With r²SCAN+rVV10, we obtain for the reaction In(CH3)3(g) → In(CH3)2* + CH3* (dissociative adsorption) at the two atoms of one dimer (bare As and bare As) on clean GaAs(001) with the c(4×4)β reconstruction (the dimer is the middle one of its block, 1.28 nm² cell) a length of the new In-As bond in the product of 2.68 Å and a length of the new C-As bond in the product of 1.96 Å.